Simulation summary

formula  symmetry  system  method  remark  result
α-cristobalite SiO2(101) slab terminated by 4.9 single Si–OH groups per nm² of surface  -  etch step (*O)3Si(NH2) + HF(g) + H2O(g) → (*O)3SiF + H2O(g) + NH3(g) (HF replacing NH2, with H2O as the proton's relay), simulation box with 1.63 nm² in-plane area  rev-vdW-DF2//r2SCAN+rVV10  r2SCAN+rVV10 missed its lab check on barriers; a higher saddle may lie on the way; a proton is already shared or passed in the adsorbed state; other bonds change too  activation energy Ea with respect to the adsorbed reactant state 0.72 eV
bare Mo(110)  -  band of the umbrella of CH3 bonded to C (mixed with the antisymmetric deformation of CH3 bonded to C; the higher in wavenumber of 2 such; one mode per cell) at the reacting site before the step Et* → CH2=CH2* + H* (earlier: Et is adsorbed alone), 1.1 nm² cell  r2SCAN+rVV10  -  contribution of the assigned motion to the band 47 %
ZrB2  P6/mmm  Zn migration by the interstitial mechanism  r2SCAN  -  magnetic moment of the zinc atom in the minimum-energy configuration 0 μB; relaxation volume in the lowest-energy state 22.6 Å^3; d_min(Zn-B) in the lowest-energy configuration 2.02 Å
SiH2I adsorbed on Si-terminated NbSi2(10-12) precovered with 16.9 Nb per nm²  -  1.53 nm² cell  r2SCAN+rVV10//rev-vdW-DF2  the same calculation in rev-vdW-DF2 missed its lab check on clean surfaces; an adsorbed state may be short-lived; the layer has a lower arrangement that the search missed; the layer is metastable  ΔE_form with SiH4, HI and H2 gases as the energy reference -3.31 eV
hydroxylated α-Al2O3(0001) surface with 15.3 nm⁻² of bridging OH  -  reaction O-H* + O-W(NtBu)2(NMe2)* → (O)2W(NtBu)2* + HNMe2 (later ligand exchange; following O-H* + W(NtBu)2(NMe2)2 → O-W(NtBu)2(NMe2)* + HNMe2; the grafted W is bonded to one O and two OH of the surface), simulation box cross-sectional area: 1.37 nm2  r2SCAN+rVV10  -  vacuum-aligned highest occupied eigenvalue of the initial slab -4.46 eV; lowest unoccupied eigenvalue of the slab prior to the step (E_vac = 0) -0.90 eV; Δμz per cell at the TS relative to the surface before reaction (z along the outward normal) 0.20 e Å
tetragonal GeO2  -  vacancy–antimony defect pair (v_{Ge}–Sb_{Ge}), charge -2, spin 1/2, about C1 symmetry, nucleus: Ge with 6 O at 1.74 to 1.96 Å, 1.91 Å from the atom with the most spin  DD-PBE0 on HSE06 geometries  -  germanium-73 quadrupole coupling constant (QCC) 37.2 MHz; net unpaired spin inside the atomic Voronoi polyhedron -0.007 electrons
rhombohedral LaAlO3  R-3c  gold on the lanthanum site (Au_{La})  r2SCAN with HSE06 band edges  spin-orbit coupling matters here, and is left out; less sure for a partly filled d or f shell; r2SCAN misplaces the host's 4f levels; the host's gap may be too narrow  charge-state transition level (2-/3-) referenced to the VBM 4.89 eV; charge-state transition level (2-/3-) under the CBM 0.43 eV
perovskite NaTaO3  -  stress-free, space group Pnma  r2SCAN+rVV10  not checked against measurements  shortest pseudocubic lattice constant 3.866 Å; middle pseudocubic lattice constant 3.866 Å; longest pseudocubic lattice constant 3.871 Å; cell volume per formula unit 57.84 Å^3; max. displacement from ideal site 0.43 Å
beta-Ga2O3  C2/m  Fe on Ga's site next to Zn on Ga's site, charge -1, spin 5/2, on the Ga site with 4 O at a mean 1.84 Å and the Ga site with 6 O at a mean 2.00 Å, about C1 symmetry, nucleus: Zn with 4 O at 1.92 to 1.96 Å, part of the defect, 3.27 Å from the atom with the most spin  r2SCAN on HSE06 geometries  the isotropic part lacks core polarization  a_iso(⁶⁷Zn) 1.13 MHz; axial hyperfine parameter b(⁶⁷Zn) (where A∥ = a + 2b) 0.33 MHz
beta-SiC  -  nickel on the silicon site (Ni_{Si}), 3C polytype, charge 0, spin 1, about Cs symmetry, nucleus: C with 4 Si at 1.88 to 1.89 Å, 4.76 Å from the atom with the most spin, mean of 2 alike  PBEsol on HSE06 geometries  -  ¹³C Fermi contact term a 6.24 MHz; dipolar ¹³C hyperfine coupling constant T (A∥ = a_iso + 2T) 1.21 MHz; net unpaired spin inside the atomic Voronoi polyhedron 0.022 electrons
hexagonal La2O3  -  vacancy–yttrium defect pair (v_{O}–Y_{La}), charge +1, spin 1/2, on the O site with 6 La at a mean 2.73 Å, about Cs symmetry, nucleus: La with 6 O at 2.30 to 2.72 Å, with the most spin, mean of 2 alike  HSE06  the isotropic part lacks core polarization  eigenvalue of the ¹³⁹La hyperfine interaction tensor with the smallest absolute value 106 MHz; intermediate-magnitude principal value of the ¹³⁹La hyperfine tensor 106 MHz; principal ¹³⁹La hyperfine coupling of largest magnitude 173 MHz
shorted Hf0.5Zr0.5O2-based FeCAP (Pca21 phase, (001) orientation) with CoSi2(001) electrodes terminated by silicon  -  8 cation planes thick, ordered alloy, fluorite-type CoSi2 strained to fit the film, abrupt single-domain model, polarization counted from cubic fluorite, with 1 O added for each outermost cation at its top interface, polarized toward the top interface  HSE06 band edges on the r2SCAN+rVV10 line-up  this method missed its lab check; the electrode is strained by up to 5.1%; an electrode reconstructed  Φn (P pointing away from the interface) 1.89 eV; EC − EF at the interface that the polarisation points towards 1.59 eV; hole barrier Φh at the interface with negative bound polarization charge 3.86 eV; Schottky barrier for holes ΦBp (P toward the contact) 4.16 eV